compound; space group; case; theory; remark; result
monoclinic HfO₂(001) fluorinated with 7.6 bridging F per nm², then with O replaced by 2 F at a density of 5.7 per nm²; -; recoil ejection of HfF from the surface, 7.658 eV recoil of HfF as a whole along the outward surface normal, 2 Hf-O and 5 Hf-F bonds to the surface, Hf 1.61 Å below the highest atom, 1.06 nm² cell, 0 K, single trajectory, departing fragment = kicked atoms plus any ligands still attached, minus any atoms that broke away; r2SCAN molecular dynamics; may be off, as the trajectory didn't conserve energy well; "kinetic energy of the departing fragment along the normal (at 242.04 fs) 0.82 eV; kinetic energy of the departing fragment along the normal (at 308.03 fs) 0.35 eV"
the reaction Si3H8* → SiH3SiH2SiH2* + H* on Si-terminated C54-TiSi2(111) precovered with 1.7 C6H6 per nm²; -; 1.82 nm² cell; r2SCAN+rVV10//rev-vdW-DF2; "the same calculation in rev-vdW-DF2 missed its lab check on clean surfaces' barriers; the saddle is mainly another motion than the bond's breaking"; energy of the transition state relative to the gas-phase reactant -0.93 eV
Co-doped zinc-blende ZnO (8.33% of cations replaced); -; relaxed lattice parameters and positions (zero stress), one Zn₄₄Co₄O₄₈ SQS, no configurational averaging; r2SCAN+rVV10; "not checked against measurements; a structure has almost no gap, so the k-mesh may be too coarse; an electronic state is unsure"; energy relative to the wurtzite phase 16.2 meV per formula unit
slab of AlN(0001) passivated with OH on ¾ of its uppermost Al atoms and H₂O on the remaining ¼, at an added HF coverage of 4.0 per nm²; -; in-plane supercell area: 1.00 nm2; rev-vdW-DF2//r2SCAN+rVV10; "a rebuilt layer, which a real surface needn't reach; the polar slab has an unscreened field; the starting surface has a lower form"; shift of the vacuum level from the unmodified surface (against the potential deep in the slab) 0.71 eV
GaN(0001) having three Ga–NH₂ and one Ga–NH₃ per four top-layer Ga atoms, with 5.7 Ga–NH₂ per nm² then converted to Ga–Cl; -; in-plane supercell area: 1.05 nm2; r2SCAN+rVV10; the polar slab has an unscreened field; "mean Bader charge before the modification (surface Ga bonded to 1 Cl of the added atoms) 1.68 e; mean Bader charge after the modification (surface Ga bonded to 1 Cl of the added atoms) 1.66 e; mean length of the intact back bonds to N before the modification (surface Ga bonded to 1 Cl of the added atoms) 1.937 Å; mean length of the intact back bonds to N after the modification (surface Ga bonded to 1 Cl of the added atoms) 1.936 Å"
amorphous In-Zn oxide (In:Zn = 5:1); -; "O atom (bonded to 2 In and 1 Zn; 3.86 Å from the defect) at an O vacancy (charge 0; the missing O was bonded to 3 In and 1 Zn; nearest metals In at 2.0 Å, In at 2.2 Å, In at 2.5 Å, Zn at 3.3 Å and In at 3.5 Å)"; r2SCAN meta-GGA; "such values missed their lab check; a learned potential made the glass; it may ionize in a larger cell"; "quadrupole coupling C_Q of ¹⁷O 3.88 MHz; field-gradient asymmetry η 0.62"
C at the coincidence interface of Rh(111) with β-Si3N4(0001); -; one solute atom per 1.56 nm², matched at 25:3 surface cells, rotated by 30°, Si3N4 strained by 2% and 2%; RPBE; "the same calculation in r2SCAN missed its lab check; an idealized interface, with no sites tried inside the Si3N4; the fracture surfaces are metastable; includes a transfer of charge that parted faces wouldn't have"; Rice-Wang change in the work of separation per solute atom (negative if embrittling) (solute on the Si3N4 fracture surface) 1.13 eV
zinc blende AlN with Mg on 16.7% of the cation sites and Sn on 16.7% of the cation sites; -; stress-free, one quasi-random Al32Mg8Sn8N48 cell; HSE06 on r2SCAN+rVV10 geometries; not checked against measurements; "highest filled level relative to the wurtzite phase's (aligned at the anions) -0.29 eV; lowest empty level relative to the wurtzite phase's (aligned at the anions) 0.02 eV"
cubic OsAl; Pm3̄m, #221; vacancy-mediated migration of Pd, replacing aluminum, with an aluminum-site vacancy as its partner; RPBE on r2SCAN geometries; "not checked against measurements; a lower, disordered structure isn't counted; an upper bound; activation energies built on it missed their lab check"; "migration barrier (in all three dimensions) 3.74 eV; top of the highest hop in which the guest moves (above the lowest guest-vacancy pair) 1.07 eV"
ZnO; -; complex formed by substitutional N on the O site and substitutional Na on the Zn site, charge -1, spin 1/2, about C3v symmetry, nucleus: N with 3 Zn at 1.93 Å and 1 Na at 2.30 Å, part of the defect and with the most spin; PBEsol on HSE06 geometries; -; "isotropic ¹⁴N hyperfine coupling a 20.9 MHz; axial ¹⁴N hyperfine coupling b (A∥ = a + 2b) 34.1 MHz; quadrupole coupling eQVzz/h of ¹⁴N 4.34 MHz; net spin on the atom (in its Voronoi cell) 0.756 electrons"
zincblende Si₀.₅Ge₀.₅; -; substitutional Fe on the Si site, an ordered alloy, charge 0, spin 2, about C3v symmetry, nucleus: Si with 4 Ge at 2.40 to 2.42 Å, 3.92 Å from the atom with the most spin, mean of 3 alike; HSE06 hybrid DFT; -; "net spin on the atom (in its Voronoi cell) 0.008 electrons; net s spin on the atom (in its PAW sphere) 0.002 electrons; net p spin on the atom (in its PAW sphere) 0.003 electrons"
zero-bias junction of FE Hf₀.₅Zr₀.₅O₂(001) (Pca2_1) with Ti-terminated TiN(111) on both sides; -; 8 cation planes thick, ordered alloy, rock-salt TiN strained to fit the film, single domain, polarization counted from cubic fluorite, with Al in place of all the outermost cations and 1/2 O removed for each outermost cation at its top interface, polarized away from the top interface; r2SCAN+rVV10; "not checked against measurements; the film became distorted at an interface"; out-of-plane polarization in the film's middle as a share of the bulk's 78 %
GaP; -; interstitial Zn atom, at the global minimum of its migration energy profile; HSE06 hybrid DFT; "a rival form or path lies close; not checked against measurements"; relaxation volume (charge 0) 17.3 Å³
H-covered Si(001)-2×1; -; "band of the bend of SiH bonded to two Si (mixed with the bend of H bonded to two Si; the lower in wavenumber of 2 such; one mode per cell) at the reacting site after the step H* + H* → H2(g) (with both atoms from the first of two neighbouring top atoms that aren't dimerised (SiH-H and SiH-H); each site atom also has an outer H), 2.4 nm² cell"; rev-vdW-DF2; "not checked against measurements; the product may have lower forms"; infrared intensity (per cell, field normal to the surface) 0.1 km/mol
AlAs:Mg (F-43m, [Mg] = 1.4×10²¹ cm⁻³, 6.25% of the Al sublattice); -; neutral dopants in a periodic supercell, undoped r2SCAN lattice parameters; r2SCAN meta-GGA; not checked against measurements; "mean linear lattice strain if the cell were freed 0.320 %; linear lattice strain per dopant density 2.34 Å³; theoretical change in the band gap from the dopants' lattice strain alone 0.014 eV"
reaction Al(acac)(CH3)2* → Al(acac)(CH3)* + CH3* on Al-terminated Ni2Al3(10-11); -; acac: acetylacetonate; rev-vdW-DF2; -; "Al-C distance in the transition state (breaking bond) 2.11 Å; magnitude of the transition state's imaginary frequency (rigid slab) 50 cm-1; net Bader charge on the adsorbate in the transition state -1.86 e; zero-point correction to the forward barrier 0.00 eV"
amorphous gallium-zinc oxide (5:1 Ga:Zn); -; "Ga atom (bonded to 4 O; 3.77 Å from the defect) at interstitial H (charge +1; as a hydroxyl; nearest metals Ga at 2.4 Å, Ga at 2.5 Å, Ga at 2.7 Å, Ga at 3.1 Å and Ga at 3.4 Å)"; r2SCAN meta-GGA; "not checked against measurements; a learned potential made the glass; includes a lasting rearrangement of the glass; without the cell's charged background, about 0.2 eV higher per unit of positive charge; with the core hole its sign may differ"; "initial-state Ga 1s binding-energy shift (relative to its element's mean in the defect-free film) -0.10 eV; initial-state Ga 1s binding-energy shift (relative to the same atom without the defect) -0.07 eV"
the reactant complex of the gas-phase ligand exchange HfHCl3 + BH3 → HfH2Cl2 + BH2Cl; -; singlet; PW6B95-D3(BJ)//ωB97X-D3(BJ); not checked against measurements; enthalpy at 298 K relative to the separated reactants -220.7 kJ/mol
gaseous Cr(C2H4)(CO)4; -; name: tetracarbonyl(ethylene)chromium; r2SCAN-D4//ωB97X-D3(BJ); "not checked against measurements; the double hybrid and the other functionals disagree; a ground state's spin is unsure; this method's vertical and adiabatic electronic energies are in an impossible order, so at least one is poor"; adiabatic ionization energy 8.07 eV
the gas-phase dissociation SbH2(OtBu) → SbH(OtBu) + H; -; -; PBE0-D3(BJ)//ωB97X-D3(BJ); not checked against measurements; bond dissociation energy at 0 K 2.60 eV
cubic Al₂Sc; Fd3̄m, #227; free-standing (111) slab, 1.96 nm thick,, 17 atomic layers thick, Al surface and Sc subsurface layers 1.64 Å apart on each side before relaxation, [101̄] transport at 300 K, resolved by projection onto atom-centered spheres; r2SCAN meta-GGA; -; "share of the ballistic conductance (layer 1 from the top, Al) 3.7 %; share of the ballistic conductance (layer 2 from the top, Sc) 10.4 %; share of the ballistic conductance (layer 3 from the top, Al) 0.7 %; share of the ballistic conductance (layer 4 from the top, Sc) 11.1 %; share of the ballistic conductance (layer 5 from the top, Al) 2.5 %; share of the ballistic conductance (layer 6 from the top, Sc) 9.4 %"
HF on Ru/Si-terminated RuSi(110) (CsCl type) with 15.4 F/nm² precoverage; -; periodic surface cell of 0.97 square nanometres; rev-vdW-DF2; "the surface itself rearranges; the layer rearranges into a lower form than its reference; an adsorbed state may be short-lived; the layer has a lower arrangement that the search missed; the search may have missed a lower arrangement of the layer; may include a further rebuilding of the surface; the layer is metastable"; "net Bader charge on the adsorbate 0.00 e; work function change on adsorption 0.26 eV; highest harmonic wavenumber of the adsorbate 3858 cm-1"
Br at the coincidence interface of Cu(111) with N-terminated TiN(111); -; one solute atom per 0.66 nm², matched at 4:3 surface cells, rotated by 30°, TiN strained by -2.4% and -2.4%; r2SCAN meta-GGA; "not checked against measurements; an idealized interface, with no sites tried inside the TiN"; segregation energy from a substitutional site in bulk Cu (negative if bound) (most stable site) -0.11 eV
reaction MoO₂Br₂* + H* → MoO₂Br* + HBr* on Mo(321) precovered with 10.8 H per nm²; -; periodic surface cell of 1.11 square nanometres; harmonic transition-state theory on r2SCAN+rVV10//rev-vdW-DF2; "the same calculation in rev-vdW-DF2 missed its lab check on clean surfaces' barriers; it may split as it lands; a ligand has nearly left the adsorbed molecule; the layer rearranges into a higher form than its reference, and a lower one may exist; close to its periodic image, so may depend on the cell's size; the path's real top is probably higher; only an estimate, as no saddle converged; may be too fast, as any rise to the separated fragments isn't counted"; "log10 of the forward rate constant in s⁻¹ (200 °C, per site at unit coverages) -8.4; log10 of the forward rate constant in s⁻¹ (300 °C, per site at unit coverages) -4.3; log10 of the forward rate constant in s⁻¹ (400 °C, per site at unit coverages) -1.4"
an O vacancy near the interface of amorphous SiO2 on monolayer MoS2; -; 2.5 Å into the amorphous SiO2 from interface 1, total charge 0, reaction: Si-Si + HCl → Si-Cl + H-Si; HSE06+D3(BJ) + transition-state theory with a kT/h prefactor; "one path at one site in one model; not checked against measurements"; "log10 of the zero-point-corrected forward rate per second (at 125 °C) 1.8; log10 of the zero-point-corrected forward rate per second (at 400 °C) 6.6; log10 of the zero-point-corrected reverse rate per second (at 125 °C) -23.5; log10 of the zero-point-corrected reverse rate per second (at 400 °C) -8.4"
pristine (0001) facet of β-phase Si₃N₄; -; "surface Si atom (bonded to 3 N, and to C of the adsorbate; 0.2 Å below the adsorbate-free surface's top heavy atom; one of 3 alike) beside reacted AlEt3 (split into Al (on N) and 3 × C2H5 (on Si)), adsorbed at a surface density of 0.67 × 10¹⁴ per cm²"; HSE06 ΔSCF on r2SCAN+rVV10 geometries; "its lab check passed, but had no case like this; the surface is metastable, as it has a lower form; other products may be lower"; "core-level Si 2p3/2 binding energy (from the vacuum level of the adsorbate-free surface, calibrated to one measured line) 107.00 eV; core-level Si 2p3/2 binding-energy shift (relative to the substrate's own line) 0.18 eV"
an O vacancy in amorphous In2O3 (in cells of 150 atoms); -; mean over 8 sites with 4 In around the O site; HSE06 hybrid DFT; "a learned potential made the glass; not checked against measurements; the RPA puts such levels lower in energy; leaves out sites that trap nothing; some of its traps are shallow in r2SCAN, and may ionise in a larger cell"; "transition level below conduction band (+2/0) -1.11 eV; transition level below conduction band (+2/0, after any downhill hop at each charge) -1.13 eV"
CH₃C(CH)C(CH)CH₃(a) → CH₃C(C)C(CH)CH₃(a) + H(a) on RuAl(110)-Al/Ru; -; -; r2SCAN+rVV10//rev-vdW-DF2; "the same calculation in rev-vdW-DF2 missed its lab check; the slab's lower magnetic state isn't used"; activation barrier from the adsorbed reactant 0.13 eV
amorphous indium-gallium oxide (2:1 In:Ga); -; "O atom (bonded to 3 Ga; 2.81 Å from the defect) at an O vacancy holding two H (charge +2; as one H on metal and a hydroxyl; the missing O was bonded to 2 In and 2 Ga; nearest metals Ga at 1.8 Å, Ga at 1.9 Å, In at 2.7 Å, In at 3.2 Å and Ga at 3.5 Å)"; HSE06 on r2SCAN geometries; "such values missed their lab check; a learned potential made the glass; includes a lasting rearrangement of the glass"; quadrupole coupling C_Q of ¹⁷O 7.24 MHz
ordered Hf₀.₅Zr₀.₅O₂; Pc, #7; complex formed by substitutional Al on the Zr site and substitutional Ta on the Hf site, ferroelectric orthorhombic phase with alternating (001) planes of Hf and Zr, q = 0; r2SCAN meta-GGA; -; "Bader charge of O (one atom 4.0 Å from the defect's centre) -1.30 e; Bader charge of Hf (one atom 5.3 Å from the defect's centre) 2.65 e"
an extra Co atom in amorphous SiOₓ with x = 1.75; -; charge +2, Fermi level at mid-gap, mean over cells' lowest sites; DD-PBE0 on r2SCAN geometries; "not checked against measurements; the glass is a bond-switching model"; solution energy (against a free Co atom) 0.41 eV
fluorinated (110) face of rutile-phase SnO₂ carrying 9.3 fluorine atoms per square nanometer; -; reaction Sn* + 4 F* + 4 CH3SH(g) → Sn vacancy + Sn(SCH3)4(g) + 4 HF(g) at a top Sn atom (originally bonded to 5 O and 1 F), in-plane supercell area: 1.29 nm2; r2SCAN+rVV10; "this method missed its lab check on which materials etch; sensitive to the slab's thickness"; overall reaction energy per atom removed 5.39 eV